DFT results

crystal; symmetry; case; theory; remark; formation energy [eV]
Pb2SnS2Te; P3m1; neutral Sn-on-Pb antisite (site 2 of 4), 36-atom cell, from the pure elements; PBEsol; -; 0.13
BaPtSn3; I4mm; neutral Pt-on-Sn antisite (9-fold site), 25-atom cell, from the pure elements; r2SCAN; -; -0.16
NbS8TaW2; P3m1; neutral tungsten vacancy (V_W) (site 1 of 2), relative to the pure elements, supercell of 36 atoms; r2SCAN; doubtful: it includes the strain energy of another functional's geometry; 5.62
GaNiSc2; P4/mmm; neutral nickel on the gallium site (Ni_Ga), relative to the pure elements, supercell of 32 atoms; r2SCAN; -; 0.54
InGa3Al4P8; R3m; neutral Ga-on-Al antisite (site 2 of 4), 48-atom cell, from the pure elements; SevenNet-0+D3(BJ) (machine-learned potential); -; 0.40
BaSrMg4; F-43m; neutral H interstitial, 24-atom cell, from the pure elements; optB88-vdW; doubtful: it includes the strain energy of another functional's geometry; -0.44
Ni8Si; I4/mmm; neutral hydrogen interstitial (H_i), 27-atom supercell, Ni-rich conditions; MS-B86bl; doubtful: it includes the strain energy of another functional's geometry; 0.25
Si6TaV2; C222; neutral tantalum vacancy (Vac_Ta), relative to the pure elements, supercell of 36 atoms; PBEsol; -; 3.33